TM gives Y3AlN [Pm-3m] (-0.8% biaxial strain in the (111) plane) a mean density of states in a window of roughly ±0.2 eV centred on E_F of 0.400 states/eV per atom, an E_strain of 1.897 meV atom⁻¹ and a mean in-plane stress σ_∥ (positive = tensile) of -1.721 GPa.

MGGAC predicts that tetragonal MnGaSi [I4/mmm] has a mean density of states in a window of roughly ±0.2 eV centred on E_F of 0.404 states/eV per atom.

optB86b-vdW gives orthorhombic CaRuZn [Imma] a mean density of states in a window of roughly ±0.2 eV centred on E_F of 0.598 states/eV per atom.

LDA predicts that hexagonal Zr5Zn [P-62m] ([1-100]–[11-20] shear strain: +2.25%) has a mean density of states in a window of roughly ±0.2 eV centred on E_F of 1.021 states/eV per atom.

AM05 gives orthorhombic Sn3Si6C [Imm2] ((001) in-plane biaxial strain of +1%) a mean density of states in a window of roughly ±0.2 eV centred on E_F of 0.134 states/eV per atom.

r2SCAN gives hexagonal LuTe [P-6m2] (using the ZrTe cell parameters) a mean density of states in a window of roughly ±0.2 eV centred on E_F of 0.904 states/eV per atom and an average Fermi velocity of 4.036 10⁵ m/s.

rev-vdW-DF2 gives orthorhombic Pt2Pd2Cd [Immm] a mean density of states in a window of roughly ±0.2 eV centred on E_F of 1.123 states/eV per atom.

SOGGA gives tetragonal ScSbSe [P4/nmm] a mean density of states in a window of roughly ±0.2 eV centred on E_F of 0.377 states/eV per atom, an isotropic shear modulus μ (Hill approximation) of 41.29 GPa, an E_Hill of 102.0 GPa, a C11 of 132.3 GPa, a C12 of 59.94 GPa and a C13 of 21.48 GPa.

LDA (VWN) gives δ-AuSn (+1% uniaxial strain parallel to [11-20]) a mean density of states in a window of roughly ±0.2 eV centred on E_F of 0.331 states/eV per atom and an average Fermi velocity of 11.31 10⁵ m/s.

r2SCAN gives rhombohedral NiAuIn2 [R3m] a mean density of states in a window of roughly ±0.2 eV centred on E_F of 0.470 states/eV per atom and an average Fermi velocity of 6.510 10⁵ m/s.

PBEsol+U gives tetragonal SrAgSn3 [I4mm] a mean density of states in a window of roughly ±0.2 eV centred on E_F of 0.301 states/eV per atom.

r2SCAN predicts that tetragonal Hf2RhCu3 [P4mm] (pressurized to 16 GPa) has a mean density of states in a window of roughly ±0.2 eV centred on E_F of 0.449 states/eV per atom.

optB86b-vdW gives Sn4MgS5 [R-3m] a mean density of states in a window of roughly ±0.2 eV centred on E_F of 0.033 states/eV per atom.

HSE06 predicts that rhombohedral Ce2Rh [R-3m] has a mean density of states in a window of roughly ±0.2 eV centred on E_F of 1.374 states/eV per atom and an average Fermi velocity of 2.429 10⁵ m/s.

HSE06 gives trigonal SnPbGe2Te6 [P312] ((0001) in-plane biaxial strain of -0.5%) a mean density of states in a window of roughly ±0.2 eV centred on E_F of 0.194 states/eV per atom.

r2SCAN gives orthorhombic NbTiSi2 [Pmn21] a mean density of states in a window of roughly ±0.2 eV centred on E_F of 0.491 states/eV per atom.

r2SCAN+SOC predicts that trigonal Ta3Nb3CN2 [P3m1] has a mean density of states in a window of roughly ±0.2 eV centred on E_F of 0.400 states/eV per atom.

BEEF-vdW gives hexagonal Fe3PbGe2 [P-6m2] a mean density of states in a window of roughly ±0.2 eV centred on E_F of 0.712 states/eV per atom, a spin polarization near the Fermi level of -10.77 % and a largest atomic spin magnetic moment of 2.277 μ_B.

PBEsol gives tetragonal WAgGa2 [P4/mmm] a mean density of states in a window of roughly ±0.2 eV centred on E_F of 0.403 states/eV per atom, a Drude ħω_p (rms average over x, y and z) of 6.142 eV, an ω_p (basal plane) of 6.354 eV, a c-axis Drude plasma frequency of 5.694 eV, a (ρλ)_avg over directions of 9.719 10⁻¹⁶ Ω m² and a (ρλ)_ab of 8.830 10⁻¹⁶ Ω m².

AM05 predicts that MoPt2Zn [P4/mmm] has a mean density of states in a window of roughly ±0.2 eV centred on E_F of 0.545 states/eV per atom and an average Fermi velocity of 4.773 10⁵ m/s.

r2SCAN+rVV10 predicts that rhombohedral VN2S6 [R3] has a mean density of states in a window of roughly ±0.2 eV centred on E_F of 0.387 states/eV per atom.

HSE06 predicts that L12 Ni3Co [Pm-3m] (+0.8% biaxial strain in the (001) plane) (remark: doubtful: the cells may be in different spin or electronic states, so their differences needn't come from the stated change) has a mean density of states in a window of roughly ±0.2 eV centred on E_F of 0.320 states/eV per atom, a spin polarization near the Fermi level of -42.13 %, a largest atomic spin magnetic moment of 2.340 μ_B, an E_strain of 50.30 meV atom⁻¹ and a mean in-plane stress σ_∥ (positive = tensile) of -3.883 GPa. Measurements on unstrained Ni3Co (Fm-3m) find an ordered moment of 1.9 μB (for Co, neutron diffraction).

PBEsol+SOC predicts that cubic MgLaCu2 [Fm-3m] has a mean density of states in a window of roughly ±0.2 eV centred on E_F of 0.808 states/eV per atom.

OFR2 gives Ba3GaO [Pm-3m] a mean density of states in a window of roughly ±0.2 eV centred on E_F of 0.955 states/eV per atom.